Calculations on Cd1 Sn1 Te4 Zn2(100) surface [No. 82] (film 9.8 angstroms in thickness) with HSE06 yield a surface energy of 0.3 J/m2.
With r2SCAN, we obtain for In2 Sn5(100) surface [No. 71] (film 6.7 angstroms in thickness) (remark: doubtful: it includes the strain energy of another functional's geometry) a surface energy of 0.2 J/m2.
With r2SCAN+rVV10, we obtain for As1 Sn2 Te1(11-20) surface [No. 160] (film 4.1 angstroms in thickness) (remark: doubtful: it includes the strain energy of another functional's geometry) a surface energy of 0.4 J/m2.
With HSE06, we obtain for Br6 Pb1 Rb1 Tl1(11-20) surface [No. 149] (film 3.8 angstroms in thickness) a surface energy of 0.1 J/m2.
With PBEsol, we obtain for At4 Ba4 Pb1(110) surface [No. 12] (film 9.6 angstroms in thickness) a surface energy of 0.4 J/m2.
With LDA, we obtain for S2 Se1 Te2 Zn5(010) surface [No. 8] (film 8.1 angstroms in thickness) (remark: doubtful: it includes the strain energy of another functional's geometry) a surface energy of 0.5 J/m2.
Calculations on C4 Nb1 Si1 Ti2(11-20) surface [No. 156] (film 4.9 angstroms in thickness) with PET-OMAD-S (machine-learned potential) yield a surface energy of 2.0 J/m2.
Calculations on the (110) surface of RuH [Fm-3m] (11.2 Å film) with HSE06 (remark: doubtful: it includes the strain energy of another functional's geometry) yield a surface energy of 2.5 J/m2.
With HSE06, we obtain for Ga2 La1 Pd1 Si1(100) surface [No. 44] (film 12.5 angstroms in thickness) (remark: doubtful: it includes the strain energy of another functional's geometry) a surface energy of 1.2 J/m2.
With PBEsol, we obtain for the (0001) surface of Nb2W5 [R-3m] (19.3 Å film) a surface energy of 3.7 J/m2.
With HISS, we obtain for Cs2 S4 Sr1 Zn2(010) surface [No. 12] (film 6.1 angstroms in thickness) (remark: doubtful: it includes the strain energy of another functional's geometry) a surface energy of 0.5 J/m2.
With PBEsol, we obtain for the (10-11) surface of Ca4Au2Ge [R-3m] (8.6 Å film) a surface energy of 0.8 J/m2.
With PBEsol, we obtain for the (100) surface of MnFe8 [I4/mmm] (8.4 Å film) a surface energy of 3.2 J/m2.
With PBEsol, we obtain for the (100) surface of Ca4Mg [I4/m] (9.6 Å film) a surface energy of 0.6 J/m2.
With MACE-MPA-0 (machine-learned potential), we obtain for Ce1 Fe2 P2(100) surface [No. 139] (film 7.6 angstroms in thickness) a surface energy of 1.7 J/m2.
With PBEsol, we obtain for Al3 Ti2(110) surface [No. 83] (film 4.4 angstroms in thickness) a surface energy of 2.3 J/m2.